monoclinic CoAuSe2 (cobalt gold selenide) (space group P21/m) by DFT (r2SCAN) => wavelength of the dip in R(λ) 410 nm, reflectivity at the bottom of the spectral dip 35 %
monoclinic PaSnBr6 (protactinium tin bromide) (space group C2/m) by r2SCAN+rVV10 => net magnetization 0.0 μB/atom
Pd2AgSb (space group Fm-3m) by DFT (r2SCAN) => CIELAB lightness 70, color coordinate a* -11, yellowness (b*) -4, C* 11
tetragonal Ba-Y-In compound BaY2In3 (space group P4/mmm) by DFT (r2SCAN) => imaginary part of the interband dielectric function at 0.5 eV 25, imaginary part of the interband dielectric function at 0.75 eV 38, imaginary part of the interband dielectric function at 1 eV 35, imaginary part of the interband dielectric function at 1.25 eV 28, imaginary part of the interband dielectric function at 1.5 eV 25, imaginary part of the interband dielectric function at 2 eV 19
orthorhombic Mg-Pd-Pt compound Mg8PdPt2 (space group Immm) by DFT (r2SCAN) => electron occupation of the 4d subshell per palladium atom 9.7, occupied Pd 4d band center relative to the Fermi level -3.14 eV, electron occupation of the 5d subshell per platinum atom 9.5, occupied Pt 5d band center relative to the Fermi level -3.41 eV
Ba2CuPtO6 (space group P-3m1) by r2SCAN+U => formation energy from the elements -1.7 eV atom⁻¹
Sr3Ag2Sn4 (space group C2/m) by DFT (r2SCAN) => interband ε2 averaged over 800–2500 nm 18
Th5GeSb4 (space group I4/m) by r2SCAN+rVV10 => reflectance at 450 nm 42 %, reflectance at 550 nm 36 %, reflectance at 633 nm 31 %, reflectance at 650 nm 31 %
orthorhombic TlAuUS3 (thallium gold uranium sulfide) (space group Cmcm) by r2SCAN+rVV10 => average partial charge on thallium by Bader partitioning 0.65 e, average partial charge on gold by Bader partitioning 0.01 e, average partial charge on uranium by Bader partitioning 2.11 e, average partial charge on sulfur by Bader partitioning -0.92 e
tetragonal La4ZrN5 (lanthanum zirconium nitride) (space group I4) by DFT (r2SCAN) => CIELAB lightness 55, color coordinate a* -1, yellowness (b*) -4, C* 4
Sc12Cu6Ag (space group Im-3) by DFT (r2SCAN) => shear modulus G 29.4 GPa, elastic modulus 78.2 GPa, Poisson's ratio (μ) 0.33, density 4.55 g/cc, bulk modulus (K) 76.4 GPa, A^U 0.00
orthorhombic Ca-Ir-Au compound Ca5IrAu2 (space group Pbam) by DFT (r2SCAN) => N_3d(EF) of Ca in states/(eV·Ca atom) 0.27, N_5d(EF) of Ir in states/(eV·Ir atom) 0.16, N_5d(EF) of Au in states/(eV·Au atom) 0.021